DFT results

pair of neutral Mg and Hf atoms in vacuum, lowest electronic state found, relative to the separated-atom limit; scalar-relativistic PBE0 (remark: not checked against measurements; lacks spin-orbit coupling, which matters here); interaction energy at a separation of 2.6 Å: -0.017 eV; interaction energy at a separation of 2.8 Å: -0.267 eV